Calculated properties

Within PBE+D3, CdSnO3 (#62) (remark: doubtful: it includes the strain energy of another functional's geometry) is found to have a total-energy difference E − E_R32 of -11.33 meV/atom.
YAH (YAlO3) was studied in PBE (remark: doubtful: it includes the strain energy of another functional's geometry), where its total-energy difference E − E_R32 equals -140.0 meV/atom.
Within PBE, LiNbO3-type ZnSnO3 is found to have a total-energy difference E − E_R32 of -18.66 meV/atom.